crystal; space group; theory; result
Ba4SnPbBi5; Pm; DFT-r2SCAN; "density 7.475 g/cm³; mean distance to the nearest neighbour 3.274 Å; lattice constant a 8.325 Å; lattice constant b 5.154 Å; lattice constant c 9.980 Å; β of the conventional cell 95.03 °"
Be8Rb2As5P; P2/m, #10; DFT-PBEsol; "density 3.887 g/cm³; mean distance to the nearest neighbour 2.360 Å; lattice constant a 6.532 Å; lattice constant b 3.772 Å; lattice constant c 11.46 Å; β of the conventional cell 100.9 °"
Sn2TaS3Te3; Cm, #8; r2SCAN+D3(BJ); "density 5.967 g/cm³; mean distance to the nearest neighbour 2.638 Å; lattice constant a 14.38 Å; lattice constant b 3.693 Å; lattice constant c 9.841 Å; β of the conventional cell 107.1 °"
Ba3Hf2ZrP6; C2/m; DFT-r2SCAN; "density 5.857 g/cm³; mean distance to the nearest neighbour 2.810 Å; lattice constant a 6.881 Å; lattice constant b 11.92 Å; lattice constant c 7.585 Å; β of the conventional cell 107.6 °"
Re3PtFe4; Fmm2; DFT-PBEsol; "density 16.61 g/cm³; mean distance to the nearest neighbour 2.526 Å; lattice constant a 5.272 Å; lattice constant b 8.283 Å; lattice constant c 8.950 Å; mean distance from Re to its 12 nearest neighbours 2.593 Å"
CoRh3As4S4; R3; DFT-HSE06; "density 7.085 g/cm³; mean distance to the nearest neighbour 2.302 Å; lattice constant a 8.076 Å; lattice constant c 9.902 Å; mean distance from Rh to its 6 nearest neighbours 2.405 Å; mean distance from Co to its 6 nearest neighbours 2.340 Å"
HfTeSCl2; Cm; r2SCAN+D3(BJ); "density 5.337 g/cm³; mean distance to the nearest neighbour 2.483 Å; lattice constant a 6.416 Å; lattice constant b 12.23 Å; lattice constant c 6.875 Å; β of the conventional cell 109.3 °"
CaAsP; Pm, #6; DFT-r2SCAN; "density 3.706 g/cm³; mean distance to the nearest neighbour 2.596 Å; mean distance from As to its 2 nearest neighbours 2.398 Å; mean distance from P to its 2 nearest neighbours 2.398 Å"